DFT results

## InHgCl (I4/mmm)
rVV10 results
compression modulus: 21 GPa